Calculations on Co₃CuGa₄ [P4/mmm, #123] with DFT (r2SCAN) yield a field gradient Vzz (Cu) of -1.24 ×10²¹ V/m², a field gradient's asymmetry (Cu) of 0.00, a quadrupole coupling size (Cu) of 6.59 MHz and a highest NQR line (Cu) of 3.29 MHz.
Calculations on Ta₂MoRh [Fm3̄m, #225] with DFT (r2SCAN) yield a states at Fermi level with spin-orbit coupling of 0.83 per eV per atom.
Calculations on Ag₂NiCl₆ [Pnnm, #58] with r²SCAN+U yield a calculated band gap of 0.00 eV.
Calculations on MgHg₂Cd₂Se₅ [I4̄m2, #119] with hybrid DFT (HSE06) yield a calculated least direct gap of 0.97 eV, a calculated band gap with spin-orbit coupling of 0.86 eV and a calculated least direct gap with spin-orbit coupling of 0.86 eV.
With DFT (r2SCAN), we obtain for TiVGa₂ [P4/mmm, #123] a log moment slope with log volume of 2.99 and a hydrostatic bulk modulus of 122 GPa.
With r²SCAN+U, we obtain for MnTi3Sb2(PO4)6 [P1] an effective density of valence states at 300 K of 6.7e+20 per cm³, a distance to the next valence band of its spin of 0.02 eV and a distance to the valence top of the other spin of 1.53 eV.
Calculations on Cs₆CdF₈ [R3̄, #148] with r²SCAN shifted to the HSE06 gap yield a refractive index at long wavelengths of 1.54, an electronic permittivity of 2.37, a refractive index at 589 nm of 1.55, a birefringence at long wavelengths of 0.003, a birefringence at 589 nm of 0.003 and a Abbe number of 72.
Calculations on Sr₂Au₄Ga₃Sn [P4̄m2, #115] with DFT (r2SCAN) yield a resistivity times mean free path along worst axis of 49.4 ×10⁻¹⁶ Ω m².